Q: What does r2SCAN+rVV10 give for tetragonal magnesium selenide (P4_2/mnm, #136) (remark: elastically unstable)?
A: The stiffness matrix element C11 is 37.0 GPa, the stiffness matrix element C12 is 49.1 GPa, the stiffness matrix element C13 is 41.1 GPa, the stiffness matrix element C33 is 83.7 GPa, the stiffness matrix element C44 is 14.4 GPa and the stiffness matrix element C66 is 18.2 GPa.

Q: What does r2SCAN+rVV10 give for Y6Bi3SbTe2 (C2/m)?
A: The stiffness matrix element C44 is 67.6 GPa, the stiffness matrix element C55 is 31.6 GPa, the stiffness matrix element C66 is 27.7 GPa, the stiffness matrix element C15 is 17.9 GPa, the stiffness matrix element C25 is -9.8 GPa and the stiffness matrix element C35 is -8.0 GPa.

Q: What does r²SCAN give for tetragonal AlNiTa4 (P4/mcc, #124)?
A: The stiffness matrix element C11 is 335 GPa, the stiffness matrix element C12 is 156 GPa, the stiffness matrix element C13 is 116 GPa, the stiffness matrix element C33 is 390 GPa, the stiffness matrix element C44 is 122 GPa and the stiffness matrix element C66 is 126 GPa.

Q: What does r2SCAN+U+rVV10 give for monoclinic NH4VO(PO4)·H2O (P2_1, #4)?
A: The stiffness matrix element C11 is 106 GPa, the stiffness matrix element C12 is 21.5 GPa, the stiffness matrix element C13 is 13.0 GPa, the stiffness matrix element C22 is 94.3 GPa, the stiffness matrix element C23 is 16.5 GPa and the stiffness matrix element C33 is 9.0 GPa.

Q: What does r2SCAN+U give for triclinic Na2Co(SeO4)2·2H2O (P-1, #2)?
A: The stiffness matrix element C11 is 102 GPa, the stiffness matrix element C12 is 33.3 GPa, the stiffness matrix element C13 is 24.5 GPa, the stiffness matrix element C22 is 83.3 GPa, the stiffness matrix element C23 is 30.2 GPa and the stiffness matrix element C33 is 82.2 GPa.

Q: What does r²SCAN give for triclinic MoV2W4 (P1, #1)?
A: The stiffness matrix element C44 is 124 GPa, the stiffness matrix element C55 is 109 GPa, the stiffness matrix element C66 is 120 GPa, the stiffness matrix element C14 is 3.6 GPa, the stiffness matrix element C15 is -9.8 GPa and the stiffness matrix element C16 is -26.8 GPa.

Q: What does r2SCAN+rVV10 give for CsCr5Te8 (C2/m)?
A: The stiffness matrix element C44 is 26.2 GPa, the stiffness matrix element C55 is 22.7 GPa, the stiffness matrix element C66 is 23.6 GPa, the stiffness matrix element C15 is 2.2 GPa, the stiffness matrix element C25 is 5.0 GPa and the stiffness matrix element C35 is 7.3 GPa.

Q: What does r²SCAN give for monoclinic BaMg2Zn2 (C2/m, #12)?
A: The stiffness matrix element C44 is 29.3 GPa, the stiffness matrix element C55 is 16.0 GPa, the stiffness matrix element C66 is 12.0 GPa, the stiffness matrix element C15 is -2.7 GPa, the stiffness matrix element C25 is 1.9 GPa and the stiffness matrix element C35 is -7.1 GPa.

Q: What does r²SCAN give for tetragonal AGGS (I-4, #82)?
A: The stiffness matrix element C11 is 59.4 GPa, the stiffness matrix element C12 is 21.8 GPa, the stiffness matrix element C13 is 36.5 GPa, the stiffness matrix element C33 is 56.5 GPa, the stiffness matrix element C44 is 27.2 GPa and the stiffness matrix element C66 is 22.7 GPa.

Task: estimate the r²SCAN result for tetragonal Au4Sc5Zn (P4/mmm, #123).
Answer: stiffness matrix element C11 146 GPa, stiffness matrix element C12 90.9 GPa, stiffness matrix element C13 87.5 GPa, stiffness matrix element C33 146 GPa, stiffness matrix element C44 57.9 GPa and stiffness matrix element C66 60.6 GPa

Q: What does r2SCAN+rVV10 give for monoclinic AuGeSb (C2, #5)?
A: The stiffness matrix element C11 is 62.2 GPa, the stiffness matrix element C12 is 44.9 GPa, the stiffness matrix element C13 is 58.3 GPa, the stiffness matrix element C22 is 192 GPa, the stiffness matrix element C23 is 64.5 GPa and the stiffness matrix element C33 is 140 GPa.

Q: What does r²SCAN give for orthorhombic Ba4PtSi3 (Pmm2, #25)?
A: The stiffness matrix element C44 is 17.1 GPa, the stiffness matrix element C55 is 8.1 GPa and the stiffness matrix element C66 is 19.0 GPa.

Q: What does r2SCAN+U give for rhombohedral nickel carbonate (R-3c, #167)?
A: The stiffness matrix element C11 is 311 GPa, the stiffness matrix element C12 is 107 GPa, the stiffness matrix element C13 is 87.5 GPa, the stiffness matrix element C33 is 178 GPa, the stiffness matrix element C44 is 67.2 GPa and the stiffness matrix element C14 is 22.5 GPa.

Task: estimate the r²SCAN result for NiAs-type chromium(II) selenide.
Answer: stiffness matrix element C11 111 GPa, stiffness matrix element C12 80.8 GPa, stiffness matrix element C13 57.9 GPa, stiffness matrix element C33 148 GPa and stiffness matrix element C44 23.8 GPa

Q: What does r²SCAN give for orthorhombic GaHf2Zn (Amm2, #38)?
A: The stiffness matrix element C11 is 221 GPa, the stiffness matrix element C12 is 105 GPa, the stiffness matrix element C13 is 69.9 GPa, the stiffness matrix element C22 is 168 GPa, the stiffness matrix element C23 is 107 GPa and the stiffness matrix element C33 is 209 GPa.

Task: estimate the r2SCAN+rVV10 result for triclinic PS3TeY (P-1, #2).
Answer: stiffness matrix element C24 0.4 GPa, stiffness matrix element C25 2.4 GPa, stiffness matrix element C26 -0.3 GPa, stiffness matrix element C34 3.4 GPa, stiffness matrix element C35 -8.0 GPa and stiffness matrix element C36 -0.5 GPa